| Formula | Symmetry | Functional | Bulk elastic modulus [GPa] | experiment |
|---|---|---|---|---|
| ordered MgSn0.5Si0.5P2 | I-4, tetragonal | PET-OMAD-S (machine-learned potential) | 66 | - |
| TaNb2Sb3 | Imm2, orthorhombic | SevenNet-l3i5+D3(BJ) (machine-learned potential) | 126 | - |
| ordered In0.8Ga0.2N | R3m, rhombohedral | PET-MAD-S 1.6 (machine-learned potential) | 145 | - |
| c-boron monoarsenide | - | DFT-PBEsol | 141 | bulk modulus 148 GPa (cubic) |
| Mg2YAs2 | P-3m1, trigonal | DFT (r2SCAN) | 71 | - |
| VGeO4 | I-4, tetragonal | PET-OMat-S (machine-learned potential) | 17 | - |
| NbVN | P4/nmm, tetragonal | DFT-PBEsol | 284 | - |
| Ga2AlNP2 | Imm2, orthorhombic | PET-OMat-S (machine-learned potential) | 97 | - |
| TaSe2H | R3m, rhombohedral | PET-OMAD-S+D3(BJ) (machine-learned potential) | 61 | - |
| Ga3BN2As2 | Cm, monoclinic | DFT-PBEsol | 118 | - |
| Hg2Mg2Se3Te | P-4m2 | DFT-PBEsol | 46 | - |
| Ba2CaTe3 | P-3m1, trigonal | DFT-PBEsol | 35 | - |